Computed values

| Formula | System | Theory | Remark | Absolute IR intensity A per cell (E ∥ surface, both directions summed) [km/mol] |
|---|---|---|---|---|
| (101) surface of α-cristobalite SiO$_{2}$ with 4.9 Q³ silanols/nm² | band of the O-H stretch of hydrogen-bonded OH bonded to Si (the lower in wavenumber of 2 such; one mode per cell) at the reacting site after the step O-H* + SiMe2(NMe2)2 → O-SiMe2(NMe2)* + HNMe2, 1.6 nm² cell | GGA-PBEsol | not checked against measurements; the product may have lower forms; rough, from few k-points | 1500 |